formula & symmetry & functional & result \\
\hline
MgZnSn & F-43m & r2SCAN meta-GGA & shear modulus of elasticity 30 GPa; Young's modulus 78 GPa \\
TaCu3(102) surface & P4/mmm & r2SCAN meta-GGA & work function 4.62 eV \\